Computed values

Task: estimate the r2SCAN meta-GGA result for the (100) surface of Y3Co2Ge3 in Cmcm (ending in Y3Co2Ge3 over Y3Co2Ge3).
Answer: tensile surface stress averaged over directions 1.2 N/m

Q: What does r2SCAN meta-GGA give for the ReEuBa2O6 (111) surface in Fm-3m, No. 225 (outermost layer a half layer of Eu, subsurface Ba)?
A: The tensile surface stress averaged over directions is 1.6 N/m.

Task: estimate the r2SCAN meta-GGA result for the Nb4FeS8 (10-11) surface in P6_3/mmc, No. 194 (outermost layer a half layer of Fe, subsurface 2 S, 2 S and 4 Nb).
Answer: tensile surface stress averaged over directions 0.5 N/m

Task: estimate the r2SCAN+rVV10 result for the NbS2F2 (10-2) surface in P-1, No. 2 (outermost layer a half layer of S, subsurface a half layer of S and F).
Answer: tensile surface stress averaged over directions 0.0 N/m

Task: estimate the r2SCAN+rVV10 result for the Bi4Pd4Sr3 (010) surface in Immm, No. 71 (outermost layer Bi4Pd4Sr3, subsurface Bi4Pd4Sr3).
Answer: tensile surface stress averaged over directions 0.7 N/m

Task: estimate the r2SCAN meta-GGA result for the V3CuO8 (001) surface in P-1, No. 2 (outermost layer a half layer of Cu, subsurface O).
Answer: tensile surface stress averaged over directions -0.6 N/m

Task: estimate the r2SCAN meta-GGA result for the (100) surface of CdZn7Se8 in F-43m (ending in half a plane of Zn over 4 Se).
Answer: tensile surface stress averaged over directions -0.2 N/m

Task: estimate the r2SCAN meta-GGA result for the ZnAgYCa (110) surface in P4mm, No. 99 (outermost layer ZnAgYCa, subsurface ZnAgYCa).
Answer: tensile surface stress averaged over directions 0.6 N/m

Q: What does r2SCAN meta-GGA give for the Mn5Si2 (100) surface in P4_12_12, No. 92 (outermost layer Mn, subsurface Si)?
A: The tensile surface stress averaged over directions is 0.6 N/m.

Q: What does r2SCAN meta-GGA give for the La10Si8O3 (10-10) surface in P6/mmm, No. 191 (outermost layer a half layer of La2O2, subsurface La)?
A: The tensile surface stress averaged over directions is 1.5 N/m.

Task: estimate the r2SCAN meta-GGA result for the PdAg2O2 (011) surface in Immm, No. 71 (outermost layer Ag, subsurface O).
Answer: tensile surface stress averaged over directions 1.1 N/m

Task: estimate the r2SCAN meta-GGA result for the Au4Sc (101) surface in I4/m, No. 87 (outermost layer Au, subsurface Au and Sc).
Answer: tensile surface stress averaged over directions 1.6 N/m

Q: What does r2SCAN meta-GGA give for the Co4MgSc (110) surface in F-43m, No. 216 (outermost layer a half layer of Co, subsurface ScMgCo2)?
A: The tensile surface stress averaged over directions is 1.1 N/m.

Task: estimate the r2SCAN+rVV10 result for the (10-12) face of cadmium(II) telluride (CdTe) in P6_422, No. 181 (outermost layer CdTe, subsurface CdTe and CdTe).
Answer: tensile surface stress averaged over directions 0.6 N/m

Task: estimate the r2SCAN meta-GGA result for the (110) face of barium divanadate (Ba2V2O7) in C2/m, No. 12 (outermost layer O, subsurface O and Ba).
Answer: tensile surface stress averaged over directions 0.9 N/m

Task: estimate the r2SCAN meta-GGA result for the hexagonal yttrium disilicide (10-11) surface (outermost layer Si, subsurface Y).
Answer: tensile surface stress averaged over directions 2.7 N/m

Task: estimate the r2SCAN meta-GGA result for the (0001) surface of Ta5N6 in P63/mcm (ending in half a plane of Ta over 3 N).
Answer: tensile surface stress averaged over directions -0.6 N/m

Task: estimate the r2SCAN+rVV10 result for the wurtzite mercury(II) selenide (21-30) surface (outermost layer HgSe, subsurface HgSe).
Answer: tensile surface stress averaged over directions 0.3 N/m

Task: estimate the r2SCAN meta-GGA result for the CsCl-type AlSc (111) surface (outermost layer a half layer of Al, subsurface Sc).
Answer: tensile surface stress averaged over directions 1.6 N/m

Q: What does r2SCAN meta-GGA give for the (111) surface of Heusler LuNi2Sn in Fm-3m (ending in half a plane of Lu over Ni)?
A: The tensile surface stress averaged over directions is 4.7 N/m.

Task: estimate the r2SCAN+rVV10 result for the (001) face of lead monoselenide (PbSe) in Cmcm, No. 63 (outermost layer a half layer of PbSe, subsurface PbSe).
Answer: tensile surface stress averaged over directions 0.3 N/m

Task: estimate the r2SCAN meta-GGA result for the Pt3B (010) surface in Imm2, No. 44 (outermost layer Pt, subsurface PtB).
Answer: tensile surface stress averaged over directions 2.3 N/m

Task: estimate the r2SCAN meta-GGA result for the hexagonal VBaSe3 (10-10) surface in P6_3/mmc, No. 194 (outermost layer BaSe, subsurface 2 Se).
Answer: tensile surface stress averaged over directions 0.8 N/m

Task: estimate the r2SCAN+rVV10 result for the SnSrP (001) surface in P4/nmm, No. 129 (outermost layer SrP, subsurface Sn).
Answer: tensile surface stress averaged over directions 0.7 N/m